Calculated properties

[r2SCAN] orthorhombic SrIr2BeB (Fdd2, orthorhombic), neutral Sr vacancy: vacancy-induced change in total magnetic moment = 0.00 μ_B